## orthorhombic O3SeSnSr2 [Ama2]
HSE06 results
ΔE_f: -2.07 eV per atom